Computed values

WLiO3 [C2/m] was studied in r²SCAN+U, where its electrons per atom (filled shells, W 5d) equals 3.3, its band centre from the valence band top (filled shells, W 5d) equals -4.73 eV, its electrons per atom (filled shells, O 2p) equals 4.9 and its band centre from the valence band top (filled shells, O 2p) equals -3.99 eV.